## TiTaMoCo9 (No. 99)
PBEsol results
formation energy: -0.2 eV per atom

## Ba4Ti2PtO10 (No. 64), under uniaxial strain of +2% in the [010] direction
PET-MAD-S 1.6 (machine-learned potential) results
energy relative to the unstrained cell: 2.131 meV/atom
uniaxial stress, positive in tension: 2.235 GPa